isolated neutral K–Br atom pair, lowest-energy state found, separate α and β spatial orbitals / scalar-relativistic r2SCAN / expectation value of S² at a separation of 0.2 Å 0.00 / expectation value of S² at a separation of 0.25 Å 0.00 / expectation value of S² at a separation of 0.3 Å 0.00 / expectation value of S² at a separation of 0.35 Å 0.00 / expectation value of S² at a separation of 0.4 Å 0.00 / expectation value of S² at a separation of 0.45 Å 2.01
isolated neutral Ag–Os atom pair, lowest-energy state found, separate α and β spatial orbitals / scalar-relativistic r2SCAN / expectation value of S² at a separation of 0.4 Å 8.76 / expectation value of S² at a separation of 0.45 Å 3.82 / expectation value of S² at a separation of 0.5 Å 0.75 / expectation value of S² at a separation of 0.6 Å 1.71 / expectation value of S² at a separation of 0.7 Å 3.76 / expectation value of S² at a separation of 0.8 Å 3.76